First-principles data

trigonal ordered Sc0.5Ga0.5N [P3m1, no. 156], cell parameters taken from ScAlN2; GW (G0W0@PBE); calculated smallest direct gap 3.314 eV